Computed values

- the 180° domain wall on (010) in polar orthorhombic (Pca21) Hf0.250Zr0.750O2, with the tetragonal pattern kept and the polar layers in register, one random arrangement of 216 sites: r²SCAN+rVV10 lattice parameter a of a single domain 5.260 angstrom, lattice constant b (of a single domain) 5.051 Å, cell length c (monodomain) 5.073 angstrom
- CHOH* → HCO* + H* on Pt(111): harmonic transition-state theory on r²SCAN+rVV10//rev-vdW-DF2 (remark: the same calculation in rev-vdW-DF2 missed its lab check on barriers) log10 of the rate constant of the forward reaction in s⁻¹ at 200 °C 11.4, log10 of the rate constant of the forward reaction in s⁻¹ at 300 °C 11.8, log10 of the rate constant of the forward reaction in s⁻¹ at 400 °C 12.0, 300 °C reverse rate constant per site at unit coverages, log10(k/s⁻¹) 8.0
- the reaction Al(acac)* → Al* + acac* on Al-terminated θ-CuAl2(001) precovered with 10.9 O per nm², 1.46 nm² cell, acac: acetylacetonate: harmonic transition-state theory on RPBE//rev-vdW-DF2 (remark: the surface itself rearranges; the layer has a lower arrangement that the search missed; the saddle has no imaginary mode on a rigid slab; counts from the reactant's rearranged layer; the top may be too high, as its layer is in a higher form than the reactant's; may include a further rebuilding of the surface; the barrier may be too low, as DFT didn't follow the whole path) 300 °C reverse rate constant per site at unit coverages, log10(k/s⁻¹) -12.2
- the aqueous cleavage of the Si-Si bond of Si(GeH3)(SiH3)(OH)-SiH3 (a cluster model of SiGe) by F⁻, 3 further explicit waters, etchant at 1 mol/L, associative path: ωB97M-V/SMD//B3LYP-D4 (remark: this method missed its lab check) ΔE_elec of the reactant complex vs. separated reactants -48.6 kJ/mol, ΔE‡_el (separated reactants → TS1, Si-F bond formation) -25.8 kJ/mol, electronic energy of intermediate 1 (adduct) referenced to the infinitely separated reactants -47.6 kJ/mol, E_elec of the Si–Si cleavage transition state TS2 relative to the sum of the isolated reactant energies -9.0 kJ/mol, ΔEel(separated reactants → IM2, bond broken and new group on the central atom) -5.7 kJ/mol, electronic energy of the third saddle point (H transfer) relative to the separated-reactant limit 1.6 kJ/mol